Relaxed structures from a DFT study of Cu on Ga's site near the interface of amorphous Al2O3 on amorphous InGa3Zn2O8

They can include metastable forms and reference structures, such as a clean host or a free molecule. Learned potentials proposed many of the starting structures, and made any amorphous part.

A periodic cell (Al52CuGa29In10O158Zn20, charge -1, net moment 1 μB), relaxed in r2SCAN:
270
Lattice="11 0 0 0 11 0 0 0 25.3497" pbc="T T T"
Ga 8.388 3.901 0.219
O 7.902 9.373 0.224
O 0.314 9.906 0.29
In 2.528 3.905 0.42
Zn 7.621 0.337 0.7
Zn 3.625 0.68 0.681
O 5.649 7.181 0.734
Ga 5.563 5.223 0.943
Ga 9.617 9.086 0.932
Ga 3.448 7.333 1.002
O 3.706 5.465 1.144
O 8.963 5.467 1.127
O 5.802 3.183 1.195
In 10.991 6.192 1.224
O 1.532 7.723 1.19
O 9.003 2.815 1.593
O 2.994 2.294 1.659
Zn 10.946 2.872 1.699
O 3.307 10.112 1.73
O 0.38 0.991 1.781
Zn 1.462 9.702 1.92
O 6.299 0.337 2.131
O 9.025 10.56 2.122
O 0.792 4.486 2.3
O 9.892 7.787 2.326
Ga 6.049 2.071 2.599
O 6.039 5.487 2.774
Zn 8.324 6.374 2.762
O 3.96 7.823 2.752
O 7.292 7.991 3.056
Ga 10.31 0.374 3.188
Zn 8.71 3.615 3.287
Ga 5.654 7.275 3.27
Ga 2.815 2.004 3.438
In 7.324 10.008 3.426
Ga 3.877 9.873 3.452
O 0.398 9.822 3.615
O 4.649 2.516 3.829
O 7.29 2.404 3.919
Zn 4.795 4.55 3.868
O 1.008 6.759 3.867
Ga 1.29 4.854 4.042
Ga 10.726 8.065 3.967
O 2.855 0.343 4.124
O 9.99 1.872 4.276
O 8.727 5.201 4.286
Zn 2.861 7.16 4.33
O 5.471 9.808 4.35
O 1.749 2.977 4.526
O 3.135 5.224 4.617
O 8.69 10.662 4.9
O 3.059 8.929 5.03
O 5.225 7.23 5.102
Ga 8.291 1.492 5.24
Zn 1.659 10.282 5.161
Ga 5.464 2.412 5.541
O 5.894 4.225 5.585
O 9.986 7.939 5.614
Zn 10.651 2.982 5.82
O 0.522 4.743 5.776
Ga 4.795 8.898 5.955
O 6.632 1.135 6.102
In 7.794 4.966 6.188
Zn 4.8 5.864 6.328
O 8.734 2.86 6.501
In 2.419 3.855 6.471
Zn 10.731 6.322 6.636
O 4 2.422 6.676
In 9.042 9.48 6.655
O 0.57 10.258 6.681
O 4.626 10.5 6.982
O 6.978 9.068 7.068
O 0.906 2.492 7.355
O 9.187 5.65 7.478
Ga 6.437 10.828 7.479
O 3.599 5.111 7.632
O 6.301 5.985 7.584
O 1.222 7.105 7.586
Zn 1.45 0.628 7.66
O 4.24 8.07 7.688
O 8.487 0.224 7.947
Ga 0.713 8.793 7.937
Ga 4.384 1.905 8.389
In 7.982 2.283 8.512
O 9.98 9.112 8.546
Zn 2.898 6.763 8.576
Ga 3.864 9.793 8.577
O 6.066 1.24 8.729
In 6.179 7.79 8.727
O 3.073 0.722 8.796
Ga 5.395 4.838 8.89
O 2.067 9.43 8.956
Ga 0.273 2.712 9.112
O 7.074 4.051 9.144
Zn 8.681 5.338 9.296
O 0.172 0.803 9.468
O 5.532 9.716 9.537
O 9.599 3.222 9.55
O 4.394 3.319 9.575
Ga 9.543 10.718 9.562
O 1.502 3.926 9.76
O 4.697 6.343 9.782
O 7.628 7.065 10.049
Zn 1.841 0.044 10.267
O 10.072 6.298 10.446
Zn 6.293 0.252 10.535
O 8.242 0.891 10.475
Ga 2.985 3.311 10.74
O 2.213 6.881 10.731
Ga 9.097 7.766 10.976
O 9.759 9.497 11.113
In 0.722 5.362 11.164
O 2.975 9.895 11.291
O 2.457 1.694 11.431
Ga 4.033 6.273 11.534
In 9.183 2.428 11.621
Zn 7.349 5.957 11.861
Ga 2.254 8.376 11.893
O 3.201 4.576 12.038
O 5.373 0.993 12.064
O 0.019 3.388 12.065
O 8.276 4.263 12.2
O 5.585 5.827 12.392
Zn 3.695 0.214 12.485
O 10.567 0.762 12.456
O 8.273 7.627 12.659
Ga 1.165 1.622 12.77
Ga 10.47 9.934 12.784
O 3.588 7.572 12.89
O 0.724 8.481 13.019
O 0.512 5.671 13.265
Zn 4.689 4.39 13.357
O 2.019 0.097 13.538
Ga 6.352 1.456 13.545
O 8.262 1.878 13.687
Cu 7.017 8.545 13.708
O 6.19 3.333 13.792
Al 0.083 4.046 13.753
Al 7.902 3.942 13.894
O 6.653 10.399 13.985
O 1.245 2.783 14.142
Al 0.719 7.103 14.23
O 9.743 10.125 14.476
O 9.578 3.952 14.656
Al 3.848 7.503 14.678
O 7.543 5.545 14.778
Ga 9.38 0.939 14.919
O 4.284 5.688 14.947
O 2.164 6.782 15.144
O 5.814 7.677 15.052
O 3.421 9.275 15.11
Al 2.097 10.488 15.17
O 5.554 1.374 15.322
O 10.361 7.304 15.304
O 3.273 3.437 15.605
Al 5.93 5.831 15.595
Al 6.492 10.926 15.637
Al 8.797 6.497 15.715
Al 2.662 5.138 15.814
Al 1.612 2.558 15.887
Al 10 9.002 15.933
O 10.569 1.871 16.045
O 0.736 9.661 16.033
O 2.365 0.958 16.084
O 0.852 4.286 16.108
O 8.312 8.241 16.065
O 8.133 0.301 16.198
Al 4.807 2.771 16.197
Al 9.96 3.608 16.441
O 5.86 4.187 16.507
O 5.75 9.771 16.652
Al 6.638 8.208 16.751
Al 4.093 9.295 16.76
O 9.085 5.207 16.936
O 8.176 2.893 16.989
O 4.181 7.607 17.078
O 6.809 6.399 17.152
Al 7.401 4.454 17.352
O 2.713 5.336 17.581
Al 8.075 1.292 17.662
O 4.396 2.006 17.722
O 2.972 10.19 17.662
O 1.658 2.551 17.834
Al 1.218 9.634 17.776
Al 2.799 1.032 17.941
O 10.295 9.137 18.121
Al 1.294 4.37 18.228
Al 2.974 6.974 18.169
O 1.512 7.967 18.227
O 10.416 3.486 18.259
O 6.61 0.64 18.379
O 6.985 8.543 18.483
O 0.996 0.209 18.606
O 9.47 0.871 18.631
Al 0.051 1.824 18.567
O 0.235 5.755 18.586
Al 7.375 6.846 18.944
Al 9.589 5.075 18.971
Al 10.872 7.45 18.964
O 7.621 4.806 19.083
O 9.116 6.882 19.114
Al 5.216 1.577 19.25
Al 6.485 10.062 19.395
Al 9.574 10.253 19.381
O 3.497 0.925 19.702
O 4.843 9.353 19.678
O 3.558 6.82 19.808
O 1.984 4.272 20.04
O 6.087 2.919 20.147
O 6.067 6.45 20.086
O 8.066 10.087 20.25
O 0.595 1.892 20.285
Al 1.105 0.149 20.496
Al 6.257 4.711 20.521
O 2.218 9.735 20.608
O 5.812 0.471 20.662
O 9.894 4.715 20.694
O 0.312 7.498 20.687
Al 5.018 7.83 20.655
Al 3.893 10.463 20.705
Al 3.04 5.493 20.816
O 10.561 10.31 20.803
Al 1.434 3.058 21.224
O 4.477 4.608 21.384
Al 6.679 1.822 21.498
Al 0.165 5.829 21.549
Al 1.85 8.147 21.546
O 6.369 8.567 21.642
O 1.922 6.25 21.949
O 3.711 8.214 21.907
Al 7.719 9.569 21.912
O 8.361 2.346 21.974
O 7.295 4.891 22.03
Al 8.975 4.212 22.146
O 2.8 2.455 22.249
O 1.128 0.391 22.298
O 0.542 3.99 22.395
O 4.022 10.928 22.509
Al 10.746 10.175 22.613
Al 4.236 3.408 22.665
O 9.211 9.059 22.737
O 9.902 6.038 22.788
O 7.219 0.101 22.87
O 5.731 2.477 22.851
Al 2.594 0.837 23.057
O 0.932 8.822 23.051
Al 6.678 5.774 23.446
O 5.101 6.386 23.446
Al 8.559 1.365 23.466
Al 4.324 7.915 23.501
Al 5.487 10.805 23.541
Al 9.352 7.476 23.56
O 10.054 0.481 23.894
O 9.348 3.761 23.933
Al 0.113 3.976 24.066
O 7.682 7.112 24.051
O 5.49 9.147 24.169
O 4.122 3.504 24.424
O 2.991 8.027 24.648
O 2.178 0.574 24.713
Al 5.78 2.606 24.765
O 6.717 4.575 24.818
Al 1.163 8.399 24.792
O 5.186 0.881 24.897
O 7.608 1.927 24.862
O 0.994 5.181 24.984
O 10.368 7.715 24.997
O 0.576 2.609 25.092
Al 6.688 8.197 25.085
Al 0.472 0.762 25.252

A periodic cell (Al52CuGa29In10O158Zn20, charge -2), relaxed in r2SCAN:
270
Lattice="11 0 0 0 11 0 0 0 25.3497" pbc="T T T"
Ga 8.388 3.903 0.22
O 7.901 9.384 0.232
O 0.315 9.923 0.292
In 2.529 3.92 0.412
Zn 7.62 0.353 0.693
Zn 3.628 0.682 0.679
O 5.672 7.189 0.768
Ga 9.621 9.103 0.927
Ga 5.563 5.231 0.95
Ga 3.433 7.348 1.012
O 3.704 5.481 1.139
O 8.968 5.47 1.125
O 5.796 3.19 1.197
In 10.989 6.204 1.208
O 1.525 7.739 1.194
O 2.993 2.305 1.641
O 9.011 2.816 1.589
Zn 10.953 2.886 1.696
O 3.321 10.098 1.709
O 0.376 1.003 1.799
Zn 1.464 9.749 1.92
O 6.296 0.356 2.119
O 9.032 10.582 2.114
O 0.795 4.504 2.288
O 9.894 7.799 2.308
Ga 6.046 2.086 2.607
O 6.031 5.48 2.785
Zn 8.335 6.376 2.76
O 3.96 7.821 2.759
O 7.306 7.989 3.063
Ga 10.294 0.397 3.218
Zn 8.73 3.594 3.297
Ga 5.662 7.275 3.257
Ga 2.814 2.023 3.421
Ga 3.895 9.86 3.436
In 7.329 10.016 3.39
O 0.404 9.847 3.61
O 4.642 2.527 3.83
O 7.29 2.415 3.918
Zn 4.789 4.559 3.894
O 1.016 6.774 3.865
Ga 10.742 8.088 3.936
Ga 1.285 4.864 4.033
O 2.885 0.352 4.076
O 9.96 1.904 4.31
O 8.717 5.194 4.279
O 5.492 9.805 4.325
Zn 2.861 7.18 4.362
O 1.751 2.996 4.506
O 3.125 5.242 4.637
O 8.687 10.688 4.865
O 3.101 8.945 5.029
O 5.255 7.227 5.098
Zn 1.715 10.314 5.144
Ga 8.239 1.5 5.274
O 9.944 7.939 5.547
Ga 5.41 2.389 5.562
O 5.851 4.205 5.609
O 0.486 4.75 5.751
Zn 10.585 3.011 5.864
Ga 4.877 8.917 5.963
O 6.577 1.099 6.079
In 7.75 4.973 6.155
Zn 4.766 5.902 6.335
In 2.382 3.883 6.475
O 8.656 2.876 6.553
Zn 10.707 6.353 6.579
In 8.941 9.45 6.578
O 0.608 10.313 6.627
O 3.936 2.43 6.681
O 6.882 9.043 6.994
O 4.596 10.528 6.969
O 0.875 2.534 7.353
O 9.15 5.689 7.426
O 1.223 7.127 7.495
Ga 6.402 10.831 7.548
O 3.567 5.144 7.638
O 6.279 5.94 7.599
Zn 1.43 0.67 7.653
O 4.253 8.078 7.689
Ga 0.701 8.82 7.837
O 8.389 0.207 7.925
Ga 4.32 1.918 8.401
O 9.954 9.113 8.364
In 7.928 2.334 8.61
Zn 2.844 6.825 8.603
Ga 3.834 9.806 8.551
O 6.032 1.339 8.713
O 3.04 0.708 8.806
In 6.171 7.774 8.753
Ga 5.274 4.855 8.871
O 2.042 9.4 8.917
Ga 0.239 2.728 9.124
Zn 8.829 5.356 9.257
O 0.131 0.819 9.407
O 6.989 4.159 9.414
O 5.598 9.8 9.427
O 9.57 3.293 9.521
Ga 9.519 10.689 9.473
O 4.304 3.338 9.573
O 1.472 3.938 9.761
O 4.655 6.385 9.772
O 7.586 7.035 10.126
Zn 1.767 10.99 10.263
O 8.219 0.929 10.422
O 10.076 6.314 10.453
Zn 6.268 0.302 10.556
O 2.196 6.891 10.732
Ga 2.915 3.274 10.783
O 9.841 9.482 10.876
Ga 9.054 7.751 11.019
Zn 7.05 5.231 11.234
In 0.718 5.366 11.188
O 2.991 9.87 11.241
O 2.35 1.652 11.414
Ga 4.002 6.274 11.537
In 9.216 2.301 11.7
Ga 2.221 8.398 11.926
O 5.301 1.141 11.978
O 3.167 4.565 12.046
O 0.013 3.345 12.055
O 8.32 4.174 12.174
O 5.607 5.759 12.278
Zn 3.704 0.226 12.429
O 10.493 0.612 12.458
Ga 1.094 1.471 12.805
O 8.803 8.213 12.791
Ga 10.081 9.69 12.788
O 3.588 7.559 12.883
O 0.707 8.456 13.027
O 0.541 5.628 13.277
Zn 4.689 4.387 13.351
O 2.099 0.066 13.539
Ga 6.329 1.474 13.52
O 8.327 1.958 13.743
O 6.21 3.343 13.747
Al 0.086 4 13.736
Cu 7.148 8.203 13.726
Al 7.931 3.937 13.89
O 6.703 10.651 13.856
O 1.179 2.688 14.154
Al 0.727 7.088 14.222
O 9.802 10.161 14.595
O 9.606 4.011 14.678
Al 3.869 7.489 14.672
O 7.55 5.51 14.815
O 4.284 5.652 14.922
Ga 9.369 0.936 14.965
O 2.179 6.769 15.141
O 5.808 7.616 15.067
O 3.434 9.252 15.113
Al 2.102 10.454 15.165
O 10.393 7.274 15.328
O 5.502 1.417 15.355
Al 6.478 10.961 15.539
O 3.24 3.421 15.61
Al 5.924 5.819 15.606
Al 8.824 6.478 15.714
Al 2.654 5.127 15.815
Al 1.587 2.531 15.9
Al 10.036 8.978 15.965
O 2.334 0.925 16.104
O 10.558 1.881 16.119
O 0.858 4.276 16.136
O 8.357 8.205 16.127
O 0.789 9.602 16.066
O 8.085 0.325 16.211
Al 4.773 2.775 16.228
Al 9.955 3.621 16.458
O 5.833 4.189 16.532
O 5.775 9.777 16.572
Al 6.656 8.211 16.71
Al 4.12 9.299 16.75
O 8.167 2.91 17.015
O 9.088 5.215 16.973
O 4.192 7.616 17.103
O 6.798 6.391 17.177
Al 7.386 4.47 17.358
O 2.714 5.338 17.586
Al 8.042 1.3 17.665
O 3.015 10.185 17.693
O 4.362 2.029 17.764
O 1.651 2.542 17.847
Al 1.258 9.622 17.794
Al 2.788 1.026 17.951
O 10.307 9.131 18.144
Al 1.283 4.369 18.215
Al 2.986 6.972 18.177
O 10.415 3.496 18.28
O 1.525 7.962 18.273
O 6.583 0.653 18.41
Al 0.034 1.817 18.54
O 6.963 8.562 18.463
O 0.999 0.2 18.609
O 9.446 0.866 18.635
O 0.234 5.762 18.609
Al 7.367 6.867 18.928
Al 9.579 5.083 18.971
Al 10.867 7.458 18.978
O 7.611 4.805 19.099
O 9.106 6.892 19.136
Al 5.194 1.585 19.274
Al 6.479 10.072 19.38
Al 9.563 10.249 19.382
O 3.478 0.924 19.734
O 4.854 9.359 19.715
O 3.569 6.819 19.821
O 1.987 4.269 20.041
O 6.079 6.47 20.1
O 6.069 2.935 20.161
O 0.58 1.89 20.276
O 8.052 10.069 20.257
Al 1.1 0.154 20.491
Al 6.268 4.728 20.515
O 2.211 9.735 20.623
O 5.803 0.485 20.694
O 9.883 4.724 20.702
O 0.297 7.508 20.706
Al 5.019 7.831 20.673
Al 3.886 10.464 20.723
Al 3.035 5.492 20.816
O 10.551 10.321 20.808
Al 1.427 3.053 21.211
O 4.478 4.627 21.399
Al 6.669 1.843 21.498
Al 0.157 5.832 21.543
Al 1.844 8.146 21.551
O 6.354 8.554 21.703
O 1.914 6.249 21.948
O 3.704 8.209 21.921
Al 7.708 9.565 21.921
O 8.353 2.348 21.979
O 7.293 4.897 22.041
Al 8.97 4.214 22.148
O 1.121 0.401 22.299
O 2.798 2.461 22.251
O 0.537 3.981 22.391
O 4.013 10.923 22.529
Al 10.743 10.181 22.61
Al 4.233 3.416 22.664
O 9.209 9.064 22.741
O 9.911 6.039 22.802
O 7.223 0.093 22.894
O 5.73 2.489 22.86
Al 2.587 0.844 23.059
O 0.932 8.834 23.058
Al 8.55 1.362 23.466
Al 6.679 5.783 23.454
O 5.103 6.397 23.49
Al 4.327 7.927 23.511
Al 5.487 10.806 23.547
Al 9.355 7.481 23.559
O 10.049 0.488 23.901
O 9.345 3.768 23.934
Al 0.11 3.984 24.058
O 7.688 7.117 24.063
O 5.481 9.156 24.201
O 4.119 3.515 24.423
O 2.171 0.587 24.717
O 2.99 8.036 24.655
Al 5.776 2.617 24.766
O 6.719 4.582 24.825
Al 1.165 8.416 24.796
O 5.186 0.892 24.897
O 7.607 1.94 24.862
O 0.995 5.189 24.974
O 10.37 7.73 24.994
O 0.568 2.619 25.094
Al 6.69 8.201 25.095
Al 0.465 0.777 25.255

A periodic cell (Al52CuGa29In10O158Zn20, charge -2), relaxed in r2SCAN:
270
Lattice="11 0 0 0 11 0 0 0 25.3497" pbc="T T T"
O 7.864 9.343 0.221
Ga 8.322 3.869 0.284
O 0.237 9.881 0.284
In 2.482 3.898 0.464
Zn 7.563 0.293 0.71
Zn 3.568 0.676 0.662
O 5.778 7.175 0.919
Ga 9.561 9.045 0.945
Ga 5.535 5.226 0.95
Ga 3.27 7.318 1.037
O 3.675 5.488 1.135
O 5.768 3.146 1.222
O 8.906 5.419 1.229
In 10.916 6.142 1.191
O 1.418 7.706 1.191
O 2.956 2.274 1.675
O 8.94 2.769 1.653
O 3.24 10.109 1.713
O 0.333 0.919 1.805
Zn 10.89 2.812 1.759
Zn 1.384 9.794 1.91
O 8.963 10.512 2.142
O 6.266 0.295 2.159
O 0.778 4.447 2.284
O 9.852 7.748 2.333
Ga 6.021 2.031 2.614
O 3.889 7.829 2.73
O 6.006 5.427 2.797
Zn 8.302 6.364 2.847
Ga 5.618 7.252 3.129
Ga 10.238 0.321 3.216
O 7.281 7.954 3.238
Zn 8.649 3.608 3.322
Ga 3.808 9.84 3.432
Ga 2.802 1.979 3.455
In 7.278 9.981 3.486
O 0.351 9.787 3.62
O 4.635 2.469 3.86
Zn 4.804 4.507 3.919
O 1.019 6.718 3.856
O 7.244 2.356 3.971
Ga 1.27 4.82 4.035
Ga 10.729 8.013 3.957
O 2.791 0.31 4.114
O 9.981 1.851 4.274
O 8.725 5.165 4.347
Zn 2.878 7.105 4.37
O 5.392 9.813 4.356
O 1.711 2.933 4.528
O 3.115 5.148 4.619
O 8.714 10.642 4.906
O 5.078 7.214 5.02
O 2.963 8.913 5.027
Zn 1.581 10.281 5.153
Ga 8.314 1.466 5.259
Ga 5.524 2.367 5.548
O 5.932 4.188 5.618
O 10.024 7.919 5.621
Zn 10.702 2.929 5.812
O 0.529 4.709 5.778
Ga 4.681 8.874 5.925
O 6.682 1.077 6.158
In 7.831 4.933 6.263
Zn 4.859 5.866 6.309
O 8.781 2.811 6.526
In 2.462 3.839 6.454
Zn 10.754 6.288 6.636
O 4.042 2.393 6.668
In 9.122 9.49 6.69
O 0.499 10.22 6.694
O 4.591 10.469 6.961
O 7.073 9.084 7.106
O 0.968 2.467 7.346
O 9.231 5.643 7.531
O 1.367 7.031 7.452
Ga 6.369 10.755 7.509
O 3.682 5.073 7.618
O 6.35 6.017 7.553
Zn 1.445 0.572 7.695
O 4.258 8.066 7.689
Ga 0.814 8.692 7.827
O 8.71 0.159 8.084
Ga 4.421 1.903 8.39
In 8.025 2.22 8.515
O 10.066 8.746 8.495
Zn 2.96 6.708 8.584
Ga 3.864 9.787 8.602
O 6.108 1.213 8.713
In 6.229 7.793 8.718
O 3.116 0.713 8.793
Ga 5.439 4.832 8.853
O 2.043 9.464 8.896
O 7.122 4.029 9.026
Ga 0.353 2.746 9.102
Zn 8.784 5.158 9.35
O 0.252 0.836 9.44
O 9.66 3.212 9.54
O 5.59 9.748 9.467
O 4.464 3.317 9.569
O 4.77 6.357 9.735
O 1.579 3.943 9.755
Ga 9.588 10.931 9.765
O 7.766 7.196 10.029
Ga 9.491 7.855 10.055
Zn 1.888 0.075 10.291
O 10.233 6.218 10.279
O 8.229 1.039 10.531
Zn 6.3 0.271 10.564
Ga 3.063 3.325 10.747
O 2.277 6.91 10.679
O 9.766 9.477 10.965
In 0.819 5.346 11.233
O 3.101 9.899 11.194
O 2.49 1.72 11.405
Ga 4.113 6.322 11.503
In 9.237 2.564 11.677
Zn 7.503 6.274 11.872
Ga 2.314 8.42 11.851
O 5.354 1.147 11.981
O 3.267 4.625 12.008
O 0.1 3.424 12.134
O 10.644 0.665 12.158
O 8.363 4.443 12.153
O 5.706 5.873 12.26
Zn 3.752 0.251 12.452
Ga 1.149 1.584 12.699
Ga 10.393 9.894 12.723
O 3.621 7.591 12.857
O 0.752 8.52 12.916
O 8.441 7.626 12.988
Cu 7.507 9.21 13.204
Zn 4.806 4.506 13.322
O 0.546 5.698 13.278
O 2.083 0.078 13.459
Ga 6.392 1.562 13.478
O 8.362 1.935 13.613
O 6.286 3.41 13.71
Al 7.947 4.097 13.842
O 6.656 10.681 13.851
Al 0.184 4.081 13.951
O 1.147 2.589 14.163
Al 0.747 7.179 14.185
O 9.852 10.294 14.466
O 9.557 3.96 14.665
O 7.518 5.651 14.725
Al 8.574 7.122 14.686
Al 3.897 7.528 14.655
O 4.263 5.676 14.89
Ga 9.38 1.062 14.961
O 2.177 6.857 15.125
O 10.308 7.489 15.113
O 3.438 9.303 15.084
Al 2.126 10.516 15.107
O 5.714 7.65 15.16
O 5.545 1.478 15.28
Al 6.46 0.002 15.556
O 3.269 3.462 15.586
Al 5.904 5.901 15.627
O 0.866 4.355 15.769
Al 2.623 5.171 15.767
Al 1.652 2.582 15.867
O 8.247 8.469 15.864
Al 10.006 9.1 15.94
O 0.779 9.692 15.994
O 2.38 0.965 16.063
O 8.088 0.391 16.161
O 10.54 1.933 16.192
Al 4.818 2.842 16.185
Al 9.881 3.701 16.47
O 5.879 4.25 16.473
O 5.74 9.839 16.586
Al 6.654 8.257 16.657
Al 4.1 9.298 16.735
O 8.139 2.952 17.033
O 9.118 5.212 17.075
O 6.77 6.458 17.186
O 4.094 7.639 17.151
Al 7.435 4.594 17.321
Al 8.032 1.347 17.647
O 2.58 5.34 17.561
O 4.408 2.073 17.711
Al 1.27 9.681 17.711
O 3.018 10.224 17.67
O 1.688 2.604 17.774
Al 2.825 1.073 17.902
O 10.217 9.2 18.019
Al 2.883 6.976 18.173
O 1.444 8.012 18.186
O 10.527 3.555 18.252
O 6.584 0.691 18.399
Al 0.033 1.824 18.427
Al 1.294 4.356 18.417
O 6.984 8.623 18.41
O 0.99 0.222 18.543
O 9.425 0.898 18.613
O 0.285 5.814 18.822
Al 9.554 5.137 18.894
Al 7.341 6.908 18.893
Al 10.808 7.548 18.896
O 7.559 4.878 19.099
O 9.091 6.96 19.131
Al 5.204 1.655 19.25
Al 6.462 10.1 19.335
Al 9.505 10.278 19.346
O 3.49 0.991 19.679
O 4.852 9.388 19.74
O 3.482 6.813 19.814
O 1.995 4.196 20.123
O 6.055 6.534 20.109
O 0.58 1.893 20.18
O 6.032 3.004 20.175
O 8.005 10.077 20.259
Al 1.071 0.172 20.437
Al 6.312 4.79 20.513
O 9.836 4.761 20.633
O 0.229 7.741 20.627
O 2.237 9.791 20.618
O 5.773 0.552 20.689
Al 4.963 7.851 20.686
Al 3.908 10.564 20.695
O 10.516 10.357 20.756
Al 2.972 5.503 20.856
Al 1.302 3.005 21.269
Al 10.981 6.059 21.284
Al 6.628 1.92 21.508
O 4.423 4.699 21.495
Al 1.802 8.201 21.523
O 1.712 6.245 21.843
O 6.264 8.576 21.776
Al 7.65 9.56 21.919
O 8.324 2.333 22.026
O 7.32 4.888 22.048
O 3.634 8.107 21.951
Al 9.092 4.21 22.172
O 1.075 0.43 22.253
O 2.718 2.493 22.31
O 0.177 3.659 22.419
O 3.979 10.931 22.526
Al 10.699 10.197 22.564
Al 4.175 3.435 22.703
O 9.887 6.097 22.68
O 9.171 9.065 22.708
O 7.168 0.05 22.928
O 5.679 2.51 22.883
O 0.893 8.86 23.045
Al 2.533 0.839 23.053
Al 8.479 1.296 23.472
Al 6.68 5.734 23.469
Al 9.318 7.479 23.524
Al 4.283 7.903 23.544
Al 5.441 10.768 23.567
O 5.124 6.411 23.655
O 10.007 0.461 23.885
O 9.266 3.905 24.038
Al 0.034 3.901 24.108
O 7.678 7.083 24.066
O 5.409 9.133 24.267
O 4.068 3.494 24.47
O 2.103 0.554 24.705
O 2.918 8.004 24.668
Al 5.737 2.598 24.786
Al 1.085 8.396 24.782
O 5.144 0.871 24.909
O 7.577 1.898 24.885
O 6.666 4.546 24.857
O 0.964 5.128 24.955
O 10.318 7.679 24.979
Al 6.655 8.149 25.092
Al 0.394 0.734 25.247
O 0.479 2.566 25.166
